GeO2 (space group I41/amd) was studied in HSE06@PBE, where its theoretical bandgap energy equals 4.2 eV. Experimentally, GeO2 (rutile, P42/mnm) has a band gap of 4.68 eV.